DFT results

crystal	symmetry	functional	formation energy [eV/atom]
Ba₂CuGa₂	C2/m	DFT (r2SCAN)	-0.29
CsTlCaCl6	P312	r2SCAN+rVV10	-1.88
V₆MoRu₅	Cmmm	DFT (r2SCAN)	-0.32
RbBiMnCl₆	P3̄1c	r2SCAN+U+rVV10	-1.57
Ag₂MnSnCl₆	R3̄	r2SCAN+U+rVV10	-1.03
Y₄CoCr₃O₁₂	P1̄	r2SCAN+U	-3.07
Ce₂Pd₂Cd	P4/mbm	DFT (r2SCAN)	-0.72
BaIrAs	P2₁3	r2SCAN+rVV10	-0.91